* Ca6VO8 (space group Fm-3m): HSE06 calculated E_gap 3.03 eV